First-principles data

HSE06 run on Ti3Ir2Si3 (space group P-62m), on the lattice of Ti3Ir2Ge3 finished: mean density of states in a window of roughly ±0.2 eV centred on EF = 0.560 states/eV per atom
r2SCAN run on half-Heusler ErPtBi, -2% (001) biaxial strain finished: volume per atom = 24 Å^3/atom
PBEsol+DMFT run on NiSnF6 (space group R-3), at 10 GPa finished: maximum long-time d-shell magnetic moment in the paramagnetic phase = 1.922 μB, largest equal-time local magnetic moment of any d shell = 1.942 μB
PBEsol run on Cu2HgSiS4 (space group Pc), [001]–[010] shear strain: +4.5% finished: calculated bandgap = 0.7 eV
HSE06 run on Cs2K2ZnP2 (space group R-3m) finished: a-axis lattice constant = 6.056 Å, unit-cell parameter c = 25.94 Å, crystallographic density Dx = 2.850 g/cc, mean nearest-neighbor separation = 2.888 Å, average distance from P to the nearest atom = 2.217 Å
HSE06 run on Sc2YAlO6 (space group R-3) finished: calculated min. direct gap = 6.245 eV
r2SCAN+D3(BJ)-ATM run on ZnCdHfO4 (space group Amm2) finished: average ε∞ = 4.420, mean long-wavelength refractive index = 2.102
LDA run on Hf3Bi (space group Pm-3n) finished: volume per atom = 21 Å^3/atom
PBEsol run on Pb2CdSnSe4 (space group R3m), uniaxial strain ∥ [0001]: -1.6% finished: softest optical mode frequency at q = 0 (negative if unstable) = 45.02 cm^-1
vdW-DF run on Hf3Nb5Ru4 (space group I4/mmm), uniaxial strain ∥ [001]: -2% finished: mean density of states in a window of roughly ±0.4 eV centred on EF = 0.846 states/eV per atom
HSE06 run on ordered Ge0.1Si0.9 (space group Imm2) finished: calculated bandgap = 1.1 eV
SevenNet-l3i5 (machine-learned potential) run on CaInFeF6 (space group P312) finished: volume per atom = 18 Å^3/atom
MACE-MPA-0+D3(BJ) (machine-learned potential) run on BaLa2O4 (space group Fd-3m) finished: arithmetic mean of the Voigt and Reuss shear moduli = 27.76 GPa, Young's modulus (Voigt–Reuss–Hill average) = 75.53 GPa, elastic stiffness c11 = 112.4 GPa, elastic stiffness c12 = 79.15 GPa, elastic stiffness c44 = 39.12 GPa, ν (Hill average) = 0.360
r2SCAN run on Sn2Ge2SSe3 (space group R3m), uniaxial strain ∥ [11-20]: +1.5% finished: energy difference ΔE with respect to the unstrained lattice = 0.845 meV atom⁻¹, uniaxial stress σ (positive in tension) = 0.716 GPa
PET-OMat-S (machine-learned potential) run on NbW2Mo9 (space group Immm), -0.75% (010) biaxial strain (remark: without LO-TO splitting) finished: highest phonon wavenumber at q = 0 (without LO–TO splitting) = 262 cm^-1
AM05 run on Sr2Ag (space group Pnnm), at a pressure of 1 GPa finished: mean density of states in a window of roughly ±0.2 eV centred on EF = 0.624 states/eV per atom
PBEsol run on TiNbMoSi6 (space group P2) finished: softest optical mode frequency at q = 0 (negative if unstable) = 149.3 cm^-1, electron-phonon coupling strength λ = 0.288, 300 K electron mean free path = 8.578 nm
TPSS run on MgAgCu2 (space group I4/mmm) finished: mean density of states in a window of roughly ±0.2 eV centred on EF = 0.295 states/eV per atom, average Fermi velocity = 11.66 10⁵ m/s
N12 run on AlIn3N4 (space group P-43m) finished: Γ-point frequency of the computational cell's topmost phonon branch = 642.2 cm^-1, excess enthalpy over a mechanical mixture of F-43m AlN and F-43m InN = 43.57 meV atom⁻¹
PET-OMat-S (machine-learned potential) run on Nb5Ni (space group P4/mmm) finished: elastic stiffness c44 = 17.23 GPa, ν (Hill average) = 0.438, polycrystalline P-wave velocity = 4.930 km/s, transverse elastic wave velocity in the polycrystal = 1.637 km/s, Debye temperature ΘD from the average sound velocity = 215.2 K
r2SCAN+rVV10 run on CoRu3Pd4Si4 (space group I-42m) finished: net spin moment = 0.3 μB per atom
SCAN run on LaAuSO2 (space group P21), -3.6% biaxial strain in the (001) plane finished: calculated min. direct gap = 1.859 eV
LDA run on In5GaAsP3Sb2 (space group P1) finished: excess enthalpy over a mechanical mixture of C222 In5GaP4Sb2 and C222 In5GaAs4Sb2 = 1.216 meV atom⁻¹
HSE06 run on hexagonal InFeO3, at a pressure of 3 GPa (remark: not the ground state) finished: max. atomic spin moment ms = 4.111 μB